First-principles data

gas-phase dissociative electron attachment e⁻ + Ta(NEt)F3 → Ta(NEt)F2⁻ + F | r2SCAN-D4//ωB97X-D3(BJ) (remark: not checked against measurements) | thermochemical threshold at 0 K: 5.33 eV
2×1-reconstructed Si(001), otherwise Cl-terminated, reaction C2H4(g) → C2H4* (addition to dangling bonds; one C atom bonds to each site) at the two atoms of one dimer (bare Ge and bare Ge), 2.36 nm² simulation cell | transition-state theory on ωB97M-V//r2SCAN+rVV10 with a CCSD(T) cluster correction (remark: r2SCAN+rVV10 missed its lab check on barriers) | log10 of the rate coefficient in s⁻¹ for crossing the barrier out of the adsorbed state at 1000 °C: 10.9
the reaction CH3C(O)2CC(CH2)O* → CH3C(O)O* + CH2C(C)O* on Rh(211) | harmonic transition-state theory on RPBE//rev-vdW-DF2 | log10 of the forward rate coefficient in s⁻¹ at 200 °C: 8.1 | log10 of the forward rate coefficient in s⁻¹ at 300 °C: 9.1 | log10 of the forward rate coefficient in s⁻¹ at 400 °C: 9.8 | log10 of the site-normalized backward rate constant in s⁻¹ at unit coverages, 300 °C: -12.7
InGaZnO₄ quenched into the amorphous state at 270 K ps⁻¹, O atom (neighbours Ga at 1.95 Å (which has 4 O), Ga at 1.99 Å (5 O), Zn at 2.01 Å (4 O), In at 2.23 Å (5 O)), melt-quench model no. 4, without defects, 1 eV smearing, energy calibration from the experimental ZnO peak position | r2SCAN with half a core hole (remark: not checked against measurements; a learned potential made the glass) | peak absorption cross section at the oxygen K edge (1st peak out of 4): 0.89 Mb | O K-edge absorption cross section at the 2nd of 4 peaks: 0.89 Mb | peak absorption cross section σ_peak at the oxygen K edge (3rd peak out of 4): 1.05 Mb | oxygen K-edge X-ray absorption cross section at peak 4 of 4: 0.44 Mb
t-zirconium dioxide, point defect Cl(O) | HSE06 | d_min(Cl–Zr), q = +1: 2.43 Å | displacement of Cl from the lattice site in charge state +1: 0.05 Å | d_min(Cl–Zr), q = -1: 2.40 Å | displacement of Cl from the lattice site in charge state -1: 0.31 Å
gaseous Al(nPr)Cl2⁺, doublet, cation of: dichloro(propyl)aluminium | ωB97X-D3(BJ) | vibrational zero-point energy: 2.589 eV
gas-phase dissociative electron attachment e⁻ + InPhCl2 → InCl2⁻ + Ph | ωB97M-V//ωB97X-D3(BJ) (remark: not checked against measurements) | thermochemical threshold at 0 K: -0.17 eV
freestanding (110)-oriented rutile GeO₂ (P42/mnm) film 4 cation layers thick, 1:1 replacement of oxygen by NH, 2 per side in a 36 Å² (2×1) cell | r2SCAN+rVV10 (remark: not checked against measurements; sensitive to the arrangement of H; the k-mesh can miss a band edge) | EA (bulk band edge, mean of both faces): 3.96 eV
Al₂Ca (space group Fd-3m), point defect V(Al) | r2SCAN + dilute-defect thermodynamics (remark: not checked against measurements) | effective defect formation energy in the stoichiometric compound at low temperature: 1.36 eV
the gas-phase dissociation Ir(CO)⁺ → Ir + CO⁺ | ωB97M-V//ωB97X-D3(BJ) (remark: not checked against measurements) | E_diss at 0 K: 8.29 eV
gas-phase reaction cyclo[C(CCH)CHCHCHCHCH] → cyclo[C(CCH)CHCCHCHCH] + H | optB88-vdW//PBE0-D3(BJ) | 298 K enthalpy of reaction: 461.5 kJ/mol
(111) surface of platinum carrying 0.9 F per nm² on the terrace, etch step *PtF + *F → PtF2(g) (the Pt is an adatom, and takes F from the terrace), in-plane supercell area: 1.07 nm2 | transition-state theory on r2SCAN+rVV10 (remark: not checked against measurements; its electronic state is in doubt; the products lie above the transition state) | base-10 logarithm of the rate constant over the barrier, in s⁻¹, at 25 °C: 7.6 | base-10 logarithm of the rate constant over the barrier, in s⁻¹, at 250 °C: 9.5 | base-10 logarithm of the rate constant over the barrier, in s⁻¹, at 600 °C: 10.6
vacancy-compensated Sr-doped ZrO₂ in the antipolar Pbca structure, 3.12% Sr on cation sites, 1.56% V_O on O sites, lattice-matched to the polar phase's (111) plane under 0% biaxial strain, own minimum-energy orientation, cation disorder from a single Zr₃₁SrO₆₃ SQS | r2SCAN+rVV10 (remark: not checked against measurements) | calculated VBM–CBM gap (counting any defect levels): 4.24 eV
Ce-doped t-Hf₀.₅Zr₀.₅O₂ (P42/nmc, 12.5% Ce on cation sites), lattice-matched to the polar phase's (001) plane under -2% biaxial strain, own minimum-energy orientation, cation disorder from a single Hf₁₄Zr₁₄Ce₄O₆₄ SQS | HSE06 on r2SCAN+rVV10 geometries (remark: not checked against measurements) | calculated VBM–CBM gap (counting any defect levels): 4.06 eV
interstitial H near the interface of amorphous Al2O3 on amorphous In3GaZn2O8, 2.3 Å into the amorphous Al2O3 from interface 1, bonded to 1 O at charge +1, bonded to 1 Ga + 1 In at charge -1 | HSE06 (remark: one site in one model; its depth differs with its charge) | net spin magnetic moment in charge state -1: 0.00 μ_B | nearest-neighbor distance of the H atom, to In, charge state -1: 1.694 Å | atomic charge of H in the intrinsic atomic orbital basis, charge state -1: -0.16 e
hydroxylated (0001) face of hexagonal La₂O₃ at an areal OH density of 10.0 nm⁻², butanethiol adsorbed, 1.20 nm² periodic slab model | transition-state theory on optB88-vdW//r2SCAN+rVV10 (remark: not checked against measurements; includes a rearrangement of the surface; the slab has a lower form; the surface has many forms, and lower ones may exist) | kB T² d ln k_des/dT for molecular desorption at 250 °C: 0.78 eV | lg(k_des/s⁻¹), molecular desorption, T = 150 °C: 8.3 | lg(k_des/s⁻¹), molecular desorption, T = 250 °C: 10.1 | lg(k_des/s⁻¹), molecular desorption, T = 350 °C: 11.3 | lg(k_des/s⁻¹), molecular desorption, T = 450 °C: 12.1
rs-AlN with 8.33 cation% B, fully relaxed Al₄₄B₄N₄₈ supercell, one special quasi-random structure | HSE06 on r2SCAN+rVV10 geometries (remark: the same calculation in r2SCAN+rVV10 missed its lab check) | relative energy with respect to the wurtzite phase: 366.0 meV per formula unit
adsorbed BH₂N(CH₃)₂ on Mo(110) | optB88-vdW//rev-vdW-DF2 (remark: the same calculation in rev-vdW-DF2 missed its lab check on binding energies) | adsorption Gibbs free energy ΔG_ads(T, p) at T = 200 °C and p = 10 Pa, harmonic approximation: -1.06 eV | adsorption Gibbs free energy ΔG_ads(T, p) at T = 300 °C and p = 10 Pa, harmonic approximation: -0.77 eV | adsorption Gibbs free energy ΔG_ads(T, p) at T = 400 °C and p = 10 Pa, harmonic approximation: -0.50 eV
an O vacancy with added S near the interface of amorphous Al2O3 on amorphous InGaZnO4, 0.6 Å into the amorphous Al2O3 from interface 1 | HSE06 (remark: one site in one model) | net spin magnetic moment in charge state +1: 1 μ_B | nearest-neighbor distance of the S atom, to Al, charge state +1: 2.488 Å | atomic charge of S in the intrinsic atomic orbital basis, charge state +1: -0.16 e | maximum Hirshfeld spin moment on a single atom (S), charge state +1: 0.56 μ_B
diamond cubic Si (space group Fd-3m), B on Si's site next to interstitial Mn, in its lowest form at each charge | HSE06 | E_f(strained) − E_f(unstrained) for q = +1 at EF = E_VBM, hydrostatic ΔV/V0 = -1.5%: -61 meV | E_f(strained) − E_f(unstrained) for q = +1 at EF = E_VBM, hydrostatic ΔV/V0 = +1.5%: 58 meV | change in defect formation energy at -2% biaxial strain in the (001) plane, most favorable orientation, charge state +1, Fermi level at the VBM: -10 meV | change in defect formation energy at +2% biaxial strain in the (001) plane, most favorable orientation, charge state +1, Fermi level at the VBM: 263 meV | change in defect formation energy at -1% strain under uniaxial stress along [110] for charge state +1, most favorable orientation, Fermi level at the VBM: 39 meV | change in defect formation energy at +1% strain under uniaxial stress along [110] for charge state +1, most favorable orientation, Fermi level at the VBM: 51 meV
reaction Ru(chd)(CO)3* → Ru(cyclo[CH2CHCHCHCHCH])(CO)3* + H* on Al-terminated RuAl(100), chd: 1,3-cyclohexadiene | r2SCAN+rVV10//rev-vdW-DF2 (remark: the same calculation in rev-vdW-DF2 missed its lab check; an adsorbed state has a lower form, perhaps behind a barrier; the barrier may be too low, as DFT didn't follow the whole path) | Ea from the adsorbed reactant: 0.71 eV
gaseous RuO4, name: ruthenium tetroxide | r2SCAN-D4//ωB97X-D3(BJ) (remark: the double hybrid and the other functionals disagree) | IP_vert: 12.46 eV
[MoF₄(H₂O)₂]- in aqueous media, octahedral, S = 3/2 | ωB97M-V/SMD//B3LYP-D4 with no outer waters | highest occupied orbital eigenvalue εH: -7.294 eV | ε_LUMO (orbital may be diffuse): 0.709 eV | continuum-model energy of solvation: -422.3 kJ/mol | μ about the COM: 16.51 D
bare W(110), reaction C2H3O2* → C2H3O* + O* at a full inhibitor layer of acetic acid (bound by AcOH → C2H3O2* + ½ H2; 7.4 per nm²), 1.48 nm² cell | transition-state theory on r2SCAN+rVV10 (remark: this method missed its lab check on layers' densities and losses) | Arrhenius parameter Ea for the forward rate constant at 250 °C: 2.15 eV | decadic logarithm of the prefactor k0 (in s⁻¹) for the forward step at 250 °C: 13.3 | log10(kf/s⁻¹) at 250 °C: -7.5 | log10 of the one-way (forward) rate per site in s⁻¹ at 250 °C, with no reverse reaction: -7.5